DFT results

ZrOS [P213], (111) surface, ending in 3 S over 3 Zr, from the bulk band edges by hybrid DFT (HSE06) → ionization energy 7.54 eV
La2SnS5 [Pbam], (100) surface, ending in S over S and La, from the bulk band edges by hybrid DFT (HSE06) → electron affinity 5.49 eV
(AgxCu1−x)2CdGeS4 (x = 0.625) [Pmn21, No. 31], chemically disordered alloy by DFT (r2SCAN) → mixing energy 8.5 meV/atom, interaction parameter 0.146 eV per shared site, density 4.74 g/cm³, volume above Vegard's law -0.2 %
Hf2InC MAX phase [P63/mmc], neutral In vacancy, In-rich by DFT (r2SCAN) → unrelaxed formation energy 3.12 eV